Within r2SCAN+SOC, S substituting for Sb (site 5 of 7) in In2Ga5Sb7 in P1 (1 in 14) (remark: doubtful) is found to have a substitution energy of 0.13 eV.

A substitutional mercury impurity at the aluminum site in Ga2AlAsSe3 in Cm (1 in 6) was studied in MACE-MPA-0 (machine-learned potential), where its substitution energy equals 1.78 eV.

A substitutional iron impurity at the cobalt site in ZrTaCoSi2 in I-4m2 (1 in 5) was studied in HSE06 (remark: doubtful: it includes the strain energy of another functional's geometry), where its substitution energy equals 0.16 eV.

A substitutional carbon impurity at the nitrogen site in Sr4N2HBr in R-3m (1 in 8) was studied in SevenNet-0 (machine-learned potential), where its substitution energy equals 3.12 eV.

Within HSE06, a substitutional phosphorus impurity at the selenium site (site 5 of 5) in Mg2Cd4Se5Te in P1 (1 in 20) is found to have a substitution energy of 2.89 eV.

A substitutional molybdenum impurity at the niobium site in MgNbPd6 in P4/mmm (1 in 4) was studied in r2SCAN+SOC (remark: doubtful: it includes the strain energy of another functional's geometry), where its substitution energy equals 1.75 eV.

A substitutional phosphorus impurity at the arsenic site (site 2 of 2) in ordered In0.5Ga0.5As0.375Sb0.625 in P1 (1 in 6) was studied in PET-OMat-S+D3(BJ) (machine-learned potential), where its substitution energy equals -0.03 eV.

A substitutional cadmium impurity at the tin site in CrRu2Sn in R-3m (1 in 8) was studied in GGA-PBEsol, where its substitution energy equals 1.91 eV.

Ta substituting for Pt in PtN2 in Pa-3 (1 in 8) was studied in GGA-PBEsol, where its substitution energy equals -0.03 eV.

Within r2SCAN+rVV10, Rh substituting for Co in CoCuF6 in R-3 (1 in 4) (remark: doubtful: it includes the strain energy of another functional's geometry) is found to have a substitution energy of 0.97 eV.

Within HSE06+D3(BJ), a substitutional gold impurity at the selenium site (site 2 of 2) in gallium selenide in P-6m2 (1 in 16) (remark: doubtful: it includes the strain energy of another functional's geometry) is found to have a substitution energy of 2.79 eV.

Zn substituting for In in D019 Ti3In in P63/mmc (1 in 6) was studied in optPBE-vdW, where its substitution energy equals 0.27 eV.